## amorphous InGaZnO4 quenched at 270 K/ps, O atom (bonded to 3 In; 3.57 Å from the defect) at interstitial H (charge +1; as a hydroxyl; nearest metals Zn at 2.6 Å, Ga at 2.7 Å, In at 2.7 Å, Zn at 2.7 Å and Zn at 2.8 Å)
r²SCAN results
remark: not checked against measurements; a learned potential made the glass; without the cell's charged background, about 0.2 eV higher per unit of positive charge; with the core hole its sign may differ
O 1s XPS binding energy shift (initial-state approximation) referenced to the mean of all O sites in the defect-free film: -0.42 eV
defect-induced initial-state shift in the O 1s binding energy of the same atom: -0.03 eV